Calculated properties

| Compound | Case | Method | Remark | Result |
|---|---|---|---|---|
| nitrogen-on-oxygen substitutional defect in amorphous indium-gallium-zinc oxide (In:Ga:Zn molar ratio of 1:4:1) | at an O site originally bonded to Zn at 1.96 Å, Zn at 1.98 Å, Ga at 2.02 Å, In at 2.17 Å | DFT (r2SCAN) | a learned potential made the glass; not checked against measurements, and a related check on crystals missed; a single hole may be bound too weakly; one site in one model | transition level below conduction band (0/-1) 0.93 eV; transition level above valence band (0/-1) 0.86 eV |
| nitrogen-on-oxygen substitutional defect in amorphous indium-gallium-zinc oxide (In:Ga:Zn molar ratio of 2:1:3) | at an O site originally bonded to Zn at 1.85 Å, Zn at 2.10 Å, In at 2.15 Å | DD-PBE0 | a learned potential made the glass; not checked against measurements, and a related check on crystals missed; a single hole may be bound too weakly; one site in one model | transition level below conduction band (+1/0) 0.62 eV; transition level below conduction band (0/-1) 1.07 eV; transition level above valence band (+1/0) 2.19 eV; transition level above valence band (0/-1) 1.74 eV |
| O_i in a-InGaZnO4 | at a site where it rests at charge 0 as a peroxide ion, with O bonded to Ga at 1.88 Å, Zn at 2.07 Å, and O bonded to Zn at 2.00 Å, Zn at 2.22 Å | DFT (r2SCAN) | a learned potential made the glass; not checked against measurements, and a related check on crystals missed; the RPA puts such levels lower in energy; one site in one model; includes a lasting rearrangement of the glass | transition level below conduction band (0/-2) 0.85 eV |
| fluorine substituting for oxygen in amorphous indium zinc oxide with In:Zn = 1:5 | at an O site originally bonded to Zn at 2.02 Å, Zn at 2.04 Å, Zn at 2.05 Å, In at 2.30 Å | HSE06 (relaxed in HSE06) | a learned potential made the glass; not checked against measurements; one site in one model; the ion has left its site, so it's more like an interstitial near a neutral vacancy | transition level below conduction band (+1/-1) -0.69 eV |
| an interstitial O2 molecule in amorphous In-Ga oxide (In:Ga = 1:2) | at a site beside a void where it rests at charge 0 as a triplet O2 molecule, with O bonded to Ga at 2.26 Å, and O bonded to no metal | DFT (r2SCAN) | a learned potential made the glass; not checked against measurements, and a related check on crystals missed; one site in one model | transition level below conduction band (0/-2) 0.65 eV; transition level below conduction band (0/-1) 1.03 eV; transition level below conduction band (-1/-2) 0.26 eV |
| O at an interstitial site in amorphous In-Ga oxide (In:Ga = 2:1 at. ratio) | at a site where it rests at charge 0 as a peroxide ion, with O bonded to Ga at 1.96 Å, Ga at 2.23 Å, and O bonded to Ga at 1.96 Å, In at 2.28 Å | HISS | a learned potential made the glass; not checked against measurements, and a related check on crystals missed; a single hole may be bound too weakly; one site in one model | transition level below conduction band (0/-1) 1.04 eV; transition level below conduction band (-1/-2) 1.49 eV; transition level above valence band (0/-1) 2.33 eV; transition level above valence band (-1/-2) 1.88 eV |
| interstitial O2 molecule in amorphous In-Ga-Zn oxide (In:Ga:Zn = 1:3:6) | at a site beside a void where it rests at charge 0 as a triplet O2 molecule, with O bonded to no metal, and O bonded to no metal | HISS | a learned potential made the glass; not checked against measurements, and a related check on crystals missed; one site in one model | transition level below conduction band (0/-2) 0.89 eV; transition level below conduction band (0/-1) 0.73 eV; transition level below conduction band (-1/-2) 1.04 eV |
| H interstitial in amorphous In-Ga-Zn-O (In:Ga:Zn = 1:3:2) | 168-atom sample no. 6 | HSE06 (relaxed in HSE06) | a learned potential made the glass; not checked against measurements; the RPA puts such levels lower in energy | transition level below conduction band (+1/-1, between each charge's most stable site, counting only the hydride at -1) -0.42 eV; transition level below conduction band (+1/-1, between each charge's most stable site) -0.27 eV |